Simulation summary

## ZnMnGa4Se8 in C2, No. 5
r2SCAN+rVV10 and PBEsol+U results
remark: signs depend on the cell's orientation
piezo coefficient d14: 0.6 pC/N
piezo coefficient d16: 1.9 pC/N
piezo coefficient d21: 1.7 pC/N
piezo coefficient d22: 0.0 pC/N
piezo coefficient d23: -1.7 pC/N
piezo coefficient d25: -0.2 pC/N

## As in Cmce
r2SCAN+rVV10 results
percent change in lattice parameter a per 1% change in volume: -0.01
axial strain εb (%) at a volume strain of 1%: 0.47
linear strain along c (%) per 1% increase in volume: 0.54

## 1T-Nb2CS2
r2SCAN meta-GGA results
temperature coefficient of resistance (TCR) at 300 K: 0.38 % per K
resistivity ρ at T = 77 K: 15 uOhm cm
resistivity of a 8 nm nanowire along the most favorable of the three axes at 300 K: 73 uOhm cm
current-weighted electron mean free path at 300 K: 2.2 nm
Drude relaxation time at 300 K: 3.7 fs
electronic thermal conductivity LσT at 300 K (Wiedemann–Franz): 8.0 W m⁻¹ K⁻¹

## Sr2ZnSbN in P21/m, No. 11
r2SCAN meta-GGA results
average static dielectric constant: 16.6
mean polar phonon frequency: 33 meV
average phonon energy: 22 meV